First-principles data

Q: What does GGA-PBEsol give for Zr substituting for Ni at the Σ5 (310)[001] symmetric tilt grain boundary in CsCl-type NiAl (one Zr atom per 0.52 nm² of boundary, pulled along its normal at 0 K with the lateral lattice held, 112-site bicrystal 5.7 Å across at its narrowest with boundaries 13 Å apart) (remark: not checked against measurements; usually a few % past an instability)?
A: The ideal tensile strength (the highest normal stress) is 18.6 GPa.

Task: estimate the r²SCAN result for an ordered alloy with hafnium at a site fraction x = 1/16 on the tungsten sublattice of wolfram (space group Im-3m, no. 229) (neutral W15Hf cell of symmetry Pm-3m, in tension along [100], other stresses relaxed) (remark: not checked against measurements; earlier instabilities weren't tested).
Answer: ideal tensile strength (first peak of the true stress) 31.5 GPa, engineering tensile strain at the peak stress 15 % and change in the ideal tensile strength from the pure host's -2.6 %

Q: What does HSE06 on r2SCAN geometries give for barium zirconium oxide (space group Pm-3m, no. 221) (cubic perovskite structure, in tension along [111], other stresses relaxed) (remark: the same calculation in r2SCAN missed its lab check; in r2SCAN an instability sets in before the peak)?
A: The ideal tensile strength (estimated at r2SCAN's peak strain) is 59.6 GPa.

Task: estimate the r²SCAN result for an ordered alloy with scandium at a site fraction x = 1/16 on the ruthenium sublattice of elemental ruthenium (space group P63/mmc, no. 194) (neutral Ru15Sc cell of symmetry P-6m2, in tension along [0001], other stresses relaxed) (remark: not checked against measurements; run without spin, though a magnetic state lies lower at the highest stress; earlier instabilities weren't tested; the pure host has one before its peak).
Answer: ideal tensile strength (first peak of the true stress) 31.1 GPa, engineering tensile strain at the peak stress 12.5 % and change in the ideal tensile strength from the pure host's -31.7 %

Q: What does r²SCAN give for the Σ13 (431)[-111] symmetric tilt grain boundary in bcc Mo (pulled along its normal at 0 K with the lateral lattice held, 40-site bicrystal 2.7 Å across at its narrowest with boundaries 13 Å apart, 450 eV cutoff) (remark: not checked against measurements; usually a few % past an instability)?
A: The ideal tensile strength (the highest normal stress) is 29.6 GPa.

Q: What does r²SCAN give for Ga substituting for Al at the Σ9 (221)[1-10] symmetric tilt grain boundary in fcc Al (one Ga atom per 0.48 nm² of boundary, pulled along its normal at 0 K with the lateral lattice held, 80-site bicrystal 5.6 Å across at its narrowest with boundaries 14 Å apart) (remark: not checked against measurements; a rearranged structure's, as it gave way in part first, so it may depend much on the loading steps; usually a few % past an instability)?
A: The ideal tensile strength (the highest normal stress) is 9.1 GPa.

Task: estimate the GGA-PBEsol result for platinum dialuminide (space group Fm-3m, no. 225) (fluorite-type structure, in tension along [221], other stresses relaxed) (remark: the same calculation in r2SCAN missed its lab check; in r2SCAN an instability sets in before the peak).
Answer: ideal tensile strength (first peak of the true stress) 18.9 GPa

Task: estimate the RPBE result for an ordered alloy with scandium at a site fraction x = 1/16 on the copper sublattice of copper (space group Fm-3m, no. 225) (neutral Cu15Sc cell of symmetry Im-3m, in tension along [110], other stresses relaxed) (remark: not checked against measurements; earlier instabilities weren't tested).
Answer: ideal tensile strength (first peak of the true stress) 3.36 GPa, engineering tensile strain at the peak stress 6.2 % and change in the ideal tensile strength from the pure host's -24.1 %

Task: estimate the GGA-PBEsol result for Cu1 Pd1 (space group Pm-3m, no. 221) (in tension along [111], other stresses relaxed) (remark: the same calculation in r2SCAN missed its lab check; in r2SCAN an instability sets in before the peak).
Answer: ideal tensile strength (first peak of the true stress) 18.7 GPa

Q: What does HSE06 on r2SCAN geometries give for diindium trioxide (space group Ia-3, no. 206) (bixbyite-type structure, in tension along [111], other stresses relaxed) (remark: the same calculation in r2SCAN missed its lab check; earlier instabilities weren't tested)?
A: The ideal tensile strength (estimated at r2SCAN's peak strain) is 13.8 GPa.

Q: What does GGA-PBEsol give for vanadium(IV) carbide (space group Fm-3m, no. 225) (in tension along [100], other stresses relaxed) (remark: the same calculation in r2SCAN missed its lab check; in r2SCAN an instability sets in before the peak)?
A: The ideal tensile strength (first peak of the true stress) is 43.0 GPa.

Task: estimate the HSE06 on r2SCAN geometries result for ZrO2 (space group P21/c) (baddeleyite structure, axes a < b < c, β = 99°, in tension along [010], other stresses relaxed) (remark: the same calculation in r2SCAN missed its lab check; the functionals may not fail in the same way).
Answer: ideal tensile strength (estimated at r2SCAN's peak strain) 24.2 GPa

Q: What does RPBE give for tantalum disilicide (space group P6222, no. 180) (C40 structure, in tension along [0001], other stresses relaxed) (remark: the same calculation in r2SCAN missed its lab check; in r2SCAN an instability sets in before the peak)?
A: The ideal tensile strength (first peak of the true stress) is 33.8 GPa.